an isolated pair of neutral Sb and Xe atoms, lowest electronic state found, classical scattering by the repulsive part of the potential, by centre-of-mass energy by scalar-relativistic Hartree-Fock (remark: not checked against measurements) => momentum-transfer cross section (at 100 eV) 6.33 Å², momentum-transfer cross section (at 300 eV) 3.90 Å², momentum-transfer cross section (at 1000 eV) 2.18 Å², momentum-transfer cross section (at 3000 eV) 1.15 Å²
two-atom system of uncharged Ru and Rh in free space, lowest-lying state found, classical elastic scattering, repulsive part of the interaction, vs. relative kinetic energy by scalar-relativistic ωB97M-V (remark: not checked against measurements) => momentum-transfer cross section (at 100 eV) 4.45 Å², momentum-transfer cross section (at 300 eV) 3.01 Å², momentum-transfer cross section (at 1000 eV) 1.79 Å², momentum-transfer cross section (at 3000 eV) 0.981 Å²
two-atom system of uncharged V and Cd in free space, lowest-lying state found, classical elastic scattering, repulsive part of the interaction, vs. relative kinetic energy by scalar-relativistic PBE0 (remark: not checked against measurements) => momentum-transfer cross section (at 100 eV) 4.30 Å², momentum-transfer cross section (at 300 eV) 2.59 Å², momentum-transfer cross section (at 1000 eV) 1.40 Å², momentum-transfer cross section (at 3000 eV) 0.729 Å²
two-atom system of uncharged Mg and Te in free space, lowest-lying state found, classical elastic scattering, repulsive part of the interaction, vs. relative kinetic energy by scalar-relativistic LDA (remark: not checked against measurements; the basis may hold a barely bound electron too tightly) => momentum-transfer cross section (at 3000 eV) 0.542 Å²
an isolated pair of neutral Zn atoms, lowest electronic state found, classical scattering by the repulsive part of the potential, by centre-of-mass energy by scalar-relativistic MP2 (remark: not checked against measurements) => momentum-transfer cross section (at 100 eV) 3.63 Å²
two-atom system of uncharged He and Zn in free space, lowest-lying state found, classical elastic scattering, repulsive part of the interaction, vs. relative kinetic energy by scalar-relativistic PBE0 (remark: not checked against measurements) => momentum-transfer cross section (at 100 eV) 1.25 Å², momentum-transfer cross section (at 300 eV) 0.585 Å², momentum-transfer cross section (at 1000 eV) 0.229 Å², momentum-transfer cross section (at 3000 eV) 0.0831 Å²
two-atom system of uncharged Rb and Pt in free space, lowest-lying state found, classical elastic scattering, repulsive part of the interaction, vs. relative kinetic energy by scalar-relativistic LDA (remark: not checked against measurements) => momentum-transfer cross section (at 100 eV) 4.94 Å², momentum-transfer cross section (at 300 eV) 3.28 Å², momentum-transfer cross section (at 1000 eV) 1.90 Å², momentum-transfer cross section (at 3000 eV) 1.05 Å²
two-atom system of uncharged Zr and Os in free space, lowest-lying state found, classical elastic scattering, repulsive part of the interaction, vs. relative kinetic energy by scalar-relativistic PBE0 (remark: not checked against measurements) => momentum-transfer cross section (at 100 eV) 4.69 Å², momentum-transfer cross section (at 300 eV) 3.22 Å², momentum-transfer cross section (at 1000 eV) 1.92 Å², momentum-transfer cross section (at 3000 eV) 1.07 Å²
two-atom system of uncharged Tc and Ta in free space, lowest-lying state found, classical elastic scattering, repulsive part of the interaction, vs. relative kinetic energy by scalar-relativistic PBE0 (remark: not checked against measurements) => momentum-transfer cross section (at 100 eV) 4.58 Å², momentum-transfer cross section (at 300 eV) 3.16 Å², momentum-transfer cross section (at 1000 eV) 1.90 Å², momentum-transfer cross section (at 3000 eV) 1.07 Å²
two-atom system of uncharged S and Co in free space, lowest-lying state found, classical elastic scattering, repulsive part of the interaction, vs. relative kinetic energy by scalar-relativistic LDA (remark: not checked against measurements) => momentum-transfer cross section (at 100 eV) 2.79 Å², momentum-transfer cross section (at 300 eV) 1.74 Å², momentum-transfer cross section (at 1000 eV) 0.904 Å², momentum-transfer cross section (at 3000 eV) 0.425 Å²
two-atom system of uncharged Te and Hg in free space, lowest-lying state found, classical elastic scattering, repulsive part of the interaction, vs. relative kinetic energy by scalar-relativistic CCSD(T) (remark: not checked against measurements) => momentum-transfer cross section (at 100 eV) 5.86 Å², momentum-transfer cross section (at 300 eV) 3.92 Å²
an isolated pair of neutral B and Rb atoms, lowest electronic state found, classical scattering by the repulsive part of the potential, by centre-of-mass energy by scalar-relativistic CCSD(T) (remark: not checked against measurements) => momentum-transfer cross section (at 100 eV) 2.57 Å², momentum-transfer cross section (at 300 eV) 1.35 Å², momentum-transfer cross section (at 1000 eV) 0.583 Å², momentum-transfer cross section (at 3000 eV) 0.236 Å²
two-atom system of uncharged Na and Pb in free space, lowest-lying state found, classical elastic scattering, repulsive part of the interaction, vs. relative kinetic energy by scalar-relativistic MP2 (remark: not checked against measurements) => momentum-transfer cross section (at 100 eV) 3.97 Å², momentum-transfer cross section (at 300 eV) 2.41 Å², momentum-transfer cross section (at 1000 eV) 1.22 Å², momentum-transfer cross section (at 3000 eV) 0.606 Å²
two-atom system of uncharged Ca and Te in free space, lowest-lying state found, classical elastic scattering, repulsive part of the interaction, vs. relative kinetic energy by scalar-relativistic ωB97M-V (remark: not checked against measurements) => momentum-transfer cross section (at 100 eV) 4.97 Å², momentum-transfer cross section (at 300 eV) 2.92 Å², momentum-transfer cross section (at 1000 eV) 1.46 Å², momentum-transfer cross section (at 3000 eV) 0.722 Å²
two-atom system of uncharged Cr and Os in free space, lowest-lying state found, classical elastic scattering, repulsive part of the interaction, vs. relative kinetic energy by scalar-relativistic MP2 (remark: not checked against measurements; less sure, as one determinant describes the pair poorly; far from CCSD(T), as second order isn't enough) => momentum-transfer cross section (at 100 eV) 3.83 Å², momentum-transfer cross section (at 300 eV) 2.59 Å², momentum-transfer cross section (at 1000 eV) 1.53 Å², momentum-transfer cross section (at 3000 eV) 0.843 Å²
an isolated pair of neutral As and Hg atoms, lowest electronic state found, classical scattering by the repulsive part of the potential, by centre-of-mass energy by scalar-relativistic LDA (remark: not checked against measurements) => momentum-transfer cross section (at 100 eV) 4.85 Å², momentum-transfer cross section (at 300 eV) 3.19 Å², momentum-transfer cross section (at 1000 eV) 1.82 Å², momentum-transfer cross section (at 3000 eV) 1.00 Å²
an isolated pair of neutral F and Ga atoms, lowest electronic state found, classical scattering by the repulsive part of the potential, by centre-of-mass energy by scalar-relativistic LDA (remark: not checked against measurements) => momentum-transfer cross section (at 100 eV) 2.46 Å², momentum-transfer cross section (at 300 eV) 1.45 Å², momentum-transfer cross section (at 1000 eV) 0.684 Å², momentum-transfer cross section (at 3000 eV) 0.313 Å²
two-atom system of uncharged Sn and Hf in free space, lowest-lying state found, classical elastic scattering, repulsive part of the interaction, vs. relative kinetic energy by scalar-relativistic MP2 (remark: not checked against measurements) => momentum-transfer cross section (at 100 eV) 5.52 Å²
two-atom system of uncharged Sc and Sb in free space, lowest-lying state found, classical elastic scattering, repulsive part of the interaction, vs. relative kinetic energy by scalar-relativistic ωB97M-V (remark: not checked against measurements) => momentum-transfer cross section (at 100 eV) 4.77 Å², momentum-transfer cross section (at 300 eV) 2.84 Å², momentum-transfer cross section (at 1000 eV) 1.45 Å², momentum-transfer cross section (at 3000 eV) 0.729 Å²
two-atom system of uncharged Kr and Pd in free space, lowest-lying state found, classical elastic scattering, repulsive part of the interaction, vs. relative kinetic energy by scalar-relativistic LDA (remark: not checked against measurements) => momentum-transfer cross section (at 100 eV) 4.57 Å², momentum-transfer cross section (at 300 eV) 2.98 Å², momentum-transfer cross section (at 1000 eV) 1.68 Å², momentum-transfer cross section (at 3000 eV) 0.878 Å²
two-atom system of uncharged Hf and Pt in free space, lowest-lying state found, classical elastic scattering, repulsive part of the interaction, vs. relative kinetic energy by scalar-relativistic ωB97M-V (remark: not checked against measurements) => momentum-transfer cross section (at 100 eV) 5.17 Å², momentum-transfer cross section (at 300 eV) 3.53 Å², momentum-transfer cross section (at 1000 eV) 2.16 Å², momentum-transfer cross section (at 3000 eV) 1.28 Å²
two-atom system of uncharged H and Re in free space, lowest-lying state found, classical elastic scattering, repulsive part of the interaction, vs. relative kinetic energy by scalar-relativistic PBE0 (remark: not checked against measurements) => momentum-transfer cross section (at 100 eV) 1.19 Å², momentum-transfer cross section (at 300 eV) 0.587 Å², momentum-transfer cross section (at 1000 eV) 0.227 Å², momentum-transfer cross section (at 3000 eV) 0.0841 Å²
two-atom system of uncharged Li and Os in free space, lowest-lying state found, classical elastic scattering, repulsive part of the interaction, vs. relative kinetic energy by scalar-relativistic LDA (remark: not checked against measurements) => momentum-transfer cross section (at 100 eV) 2.03 Å², momentum-transfer cross section (at 300 eV) 1.13 Å², momentum-transfer cross section (at 1000 eV) 0.522 Å², momentum-transfer cross section (at 3000 eV) 0.222 Å²
two-atom system of uncharged Se and Nb in free space, lowest-lying state found, classical elastic scattering, repulsive part of the interaction, vs. relative kinetic energy by scalar-relativistic LDA (remark: not checked against measurements) => momentum-transfer cross section (at 100 eV) 4.55 Å², momentum-transfer cross section (at 300 eV) 2.84 Å², momentum-transfer cross section (at 1000 eV) 1.51 Å², momentum-transfer cross section (at 3000 eV) 0.807 Å²